Q: What does r2SCAN+rVV10 give for Ca₃GeTe₄ (space group No. 31)?
A: The electrons per atom (filled shells, Ge 4s) is 1.9, the band centre from the valence band top (filled shells, Ge 4s) is -6.66 eV, the electrons per atom (filled shells, Ge 4p) is 2.1, the electrons per atom (filled shells, Te 5s) is 1.8, the band centre from the valence band top (filled shells, Te 5s) is -10.25 eV and the electrons per atom (filled shells, Te 5p) is 5.1.